Formula  Symmetry  experiment  Theory  Result
KFe3(CO3)4  C2  -  r2SCAN+U shifted to the HSE06 gap  zero-frequency electronic refractive index 1.86; high-frequency dielectric constant ε_∞ 3.45; real refractive index (589 nm) 1.87; birefringence in the long-wavelength limit 0.238; birefringence at 589 nm 0.186; optical absorption edge at 1 μm⁻¹ (direct transitions only) 1.12 eV
SrGaSbO5  C2/c  -  r2SCAN shifted to the HSE06 gap  zero-frequency electronic refractive index 1.82; high-frequency dielectric constant ε_∞ 3.30; real refractive index (589 nm) 1.84; birefringence in the long-wavelength limit 0.032; birefringence at 589 nm 0.032; Abbe no. 41
Ra2MgB6O12  R-3  -  r2SCAN shifted to the HSE06 gap  zero-frequency electronic refractive index 1.67; high-frequency dielectric constant ε_∞ 2.80; real refractive index (589 nm) 1.69; birefringence in the long-wavelength limit 0.078; birefringence at 589 nm 0.081; Abbe no. 72
Ca(NH3)2Br2  C2/m  -  r2SCAN+rVV10 shifted to the HSE06 gap  zero-frequency electronic refractive index 1.62; high-frequency dielectric constant ε_∞ 2.62; real refractive index (589 nm) 1.64; birefringence in the long-wavelength limit 0.070; birefringence at 589 nm 0.074; Abbe no. 41
Y2OTe2  Ibam  -  r2SCAN+rVV10 shifted to the HSE06 gap  zero-frequency electronic refractive index 2.86; high-frequency dielectric constant ε_∞ 8.15; real refractive index (589 nm) 3.56; birefringence in the long-wavelength limit 0.210; birefringence at 589 nm 1.143; optical absorption edge at 1 μm⁻¹ (direct transitions only) 2.05 eV
HgCdI2  R3m  -  r2SCAN+rVV10 shifted to the HSE06 gap  zero-frequency electronic refractive index 2.35; high-frequency dielectric constant ε_∞ 5.53; real refractive index (589 nm) 2.54; birefringence in the long-wavelength limit 0.079; birefringence at 589 nm 0.152; optical absorption edge at 1 μm⁻¹ (direct transitions only) 2.66 eV
Mn2Nb3VO12  Pc  -  r2SCAN+U shifted to the HSE06 gap  zero-frequency electronic refractive index 2.39; high-frequency dielectric constant ε_∞ 5.69; real refractive index (589 nm) 2.62; birefringence in the long-wavelength limit 0.142; birefringence at 589 nm 0.209; optical absorption edge at 1 μm⁻¹ (direct transitions only) 2.29 eV
C18H10FeN6Pd  Pnnm  -  r2SCAN+rVV10 shifted to the HSE06 gap  zero-frequency electronic refractive index 1.87; high-frequency dielectric constant ε_∞ 3.50; real refractive index (589 nm) 1.94; birefringence in the long-wavelength limit 0.284; birefringence at 589 nm 0.315; Abbe no. 16
Mg3V5O4(BO3)4  P1  -  r2SCAN+U shifted to the HSE06 gap  zero-frequency electronic refractive index 2.12; high-frequency dielectric constant ε_∞ 4.48; real refractive index (589 nm) 1.79; birefringence in the long-wavelength limit 0.471; birefringence at 589 nm 0.629; optical absorption edge at 1 μm⁻¹ (direct transitions only) 1.38 eV
K2PbThTe4  P2/m  -  r2SCAN+rVV10 shifted to the HSE06 gap  zero-frequency electronic refractive index 2.71; high-frequency dielectric constant ε_∞ 7.32; real refractive index (589 nm) 3.13; birefringence in the long-wavelength limit 0.300; birefringence at 589 nm 0.539; optical absorption edge at 1 μm⁻¹ (direct transitions only) 2.39 eV
Mg2GaTaN4  Pmn2_1  -  r2SCAN shifted to the HSE06 gap  zero-frequency electronic refractive index 2.22; high-frequency dielectric constant ε_∞ 4.93; real refractive index (589 nm) 2.29; birefringence in the long-wavelength limit 0.071; birefringence at 589 nm 0.082; Abbe no. 27
ScGa2Br5  C2/c  -  r2SCAN+rVV10 shifted to the HSE06 gap  zero-frequency electronic refractive index 2.24; high-frequency dielectric constant ε_∞ 5.00; real refractive index (589 nm) 2.38; birefringence in the long-wavelength limit 0.051; birefringence at 589 nm 0.076; Abbe no. 11
BaLaAuTe2Se  Cmcm  -  r2SCAN+rVV10 shifted to the HSE06 gap  zero-frequency electronic refractive index 2.88; high-frequency dielectric constant ε_∞ 8.31; real refractive index (589 nm) 3.39; birefringence in the long-wavelength limit 0.021; birefringence at 589 nm 0.157; optical absorption edge at 1 μm⁻¹ (direct transitions only) 1.97 eV
Zr2TiPd4Sb4  I-42m  -  r2SCAN shifted to the HSE06 gap  zero-frequency electronic refractive index 4.17; high-frequency dielectric constant ε_∞ 17.4; real refractive index (589 nm) 4.96; birefringence in the long-wavelength limit 0.060; birefringence at 589 nm 0.198; optical absorption edge at 1 μm⁻¹ (direct transitions only) 1.42 eV
AcCuPuO6  C2  -  r2SCAN shifted to the HSE06 gap  zero-frequency electronic refractive index 2.25; high-frequency dielectric constant ε_∞ 5.06; real refractive index (589 nm) 2.43; birefringence in the long-wavelength limit 0.155; birefringence at 589 nm 0.273; optical absorption edge at 1 μm⁻¹ (direct transitions only) 2.55 eV
C2H14Cl2CuN10O14  P-1  -  r2SCAN+rVV10 shifted to the HSE06 gap  zero-frequency electronic refractive index 1.63; high-frequency dielectric constant ε_∞ 2.66; real refractive index (589 nm) 1.65; birefringence in the long-wavelength limit 0.226; birefringence at 589 nm 0.241; Abbe no. 48
Rb3Mg2PaO6  C2/m  -  r2SCAN shifted to the HSE06 gap  zero-frequency electronic refractive index 1.80; high-frequency dielectric constant ε_∞ 3.25; real refractive index (589 nm) 1.83; birefringence in the long-wavelength limit 0.034; birefringence at 589 nm 0.036; Abbe no. 48
CsOsF8  P4/nmm  -  r2SCAN shifted to the HSE06 gap  zero-frequency electronic refractive index 1.68; high-frequency dielectric constant ε_∞ 2.84; real refractive index (589 nm) 1.72; birefringence in the long-wavelength limit 0.037; birefringence at 589 nm 0.027; Abbe no. 24
Na3CoF6  P2_1/c  -  r2SCAN+U shifted to the HSE06 gap  zero-frequency electronic refractive index 1.45; high-frequency dielectric constant ε_∞ 2.10; real refractive index (589 nm) 1.47; birefringence in the long-wavelength limit 0.014; birefringence at 589 nm 0.016; Abbe no. 36
K2Cd2Te2Se  C2/m  -  r2SCAN+rVV10 shifted to the HSE06 gap  zero-frequency electronic refractive index 2.37; high-frequency dielectric constant ε_∞ 5.63; real refractive index (589 nm) 2.65; birefringence in the long-wavelength limit 0.112; birefringence at 589 nm 0.188; optical absorption edge at 1 μm⁻¹ (direct transitions only) 2.34 eV
LiNbO2F2  P2_1/c  -  r2SCAN shifted to the HSE06 gap  zero-frequency electronic refractive index 1.90; high-frequency dielectric constant ε_∞ 3.59; real refractive index (589 nm) 1.94; birefringence in the long-wavelength limit 0.192; birefringence at 589 nm 0.214; Abbe no. 30
NaGaSiS4  Cmcm  -  r2SCAN shifted to the HSE06 gap  zero-frequency electronic refractive index 2.12; high-frequency dielectric constant ε_∞ 4.48; real refractive index (589 nm) 2.19; birefringence in the long-wavelength limit 0.137; birefringence at 589 nm 0.156; Abbe no. 22
Sc2S3  R-3c  -  r2SCAN shifted to the HSE06 gap  zero-frequency electronic refractive index 2.62; high-frequency dielectric constant ε_∞ 6.85; real refractive index (589 nm) 2.86; birefringence in the long-wavelength limit 0.002; birefringence at 589 nm 0.015; Abbe no. 7.4
Ag2TiSnS4  Pmn2_1  -  r2SCAN shifted to the HSE06 gap  zero-frequency electronic refractive index 2.90; high-frequency dielectric constant ε_∞ 8.39; real refractive index (589 nm) 3.71; birefringence in the long-wavelength limit 0.350; birefringence at 589 nm 0.711; optical absorption edge at 1 μm⁻¹ (direct transitions only) 1.89 eV
CsFePO4·6H2O  Imm2  -  r2SCAN+U shifted to the HSE06 gap  zero-frequency electronic refractive index 1.53; high-frequency dielectric constant ε_∞ 2.35; real refractive index (589 nm) 1.55; birefringence in the long-wavelength limit 0.011; birefringence at 589 nm 0.011; Abbe no. 66
SrCrF5  P2_12_12_1  -  r2SCAN+U shifted to the HSE06 gap  zero-frequency electronic refractive index 1.53; high-frequency dielectric constant ε_∞ 2.33; real refractive index (589 nm) 1.54; birefringence in the long-wavelength limit 0.010; birefringence at 589 nm 0.010; Abbe no. 76
Cs2Er2HfTe6  C2/m  -  r2SCAN+rVV10 shifted to the HSE06 gap  zero-frequency electronic refractive index 2.60; high-frequency dielectric constant ε_∞ 6.78; real refractive index (589 nm) 3.23; birefringence in the long-wavelength limit 0.269; birefringence at 589 nm 0.808; optical absorption edge at 1 μm⁻¹ (direct transitions only) 2.14 eV
CsMn5S8  P1  -  r2SCAN shifted to the HSE06 gap  zero-frequency electronic refractive index 3.14; high-frequency dielectric constant ε_∞ 9.89; real refractive index (589 nm) 3.27; birefringence in the long-wavelength limit 0.286; birefringence at 589 nm 0.772; optical absorption edge at 1 μm⁻¹ (direct transitions only) 1.20 eV
chalcopyrite AgGaSe2  I-42d  refractive index = 2.57 (chalcopyrite), electronic permittivity = 6.8 (298 K), size of the birefringence = 0.033 (at 10600 nm)  r2SCAN+rVV10 shifted to the HSE06 gap  zero-frequency electronic refractive index 2.69; high-frequency dielectric constant ε_∞ 7.22; real refractive index (589 nm) 2.97; birefringence in the long-wavelength limit 0.043; birefringence at 589 nm 0.142; optical absorption edge at 1 μm⁻¹ (direct transitions only) 1.59 eV
Fr6BaCl8  Fm-3m  -  r2SCAN+rVV10 shifted to the HSE06 gap  zero-frequency electronic refractive index 1.57; high-frequency dielectric constant ε_∞ 2.48; real refractive index (589 nm) 1.59; Abbe no. 46; optical absorption edge at 1 μm⁻¹ (direct transitions only) 5.92 eV; computed excess of the optical onset over the energy gap 0.21 eV
Ba2Al2O5  Imma  -  r2SCAN shifted to the HSE06 gap  zero-frequency electronic refractive index 1.88; high-frequency dielectric constant ε_∞ 3.54; real refractive index (589 nm) 1.91; birefringence in the long-wavelength limit 0.027; birefringence at 589 nm 0.030; Abbe no. 42
C4H7O3N  Pc  -  r2SCAN+rVV10 shifted to the HSE06 gap  zero-frequency electronic refractive index 1.55; high-frequency dielectric constant ε_∞ 2.42; real refractive index (589 nm) 1.57; birefringence in the long-wavelength limit 0.124; birefringence at 589 nm 0.132; Abbe no. 60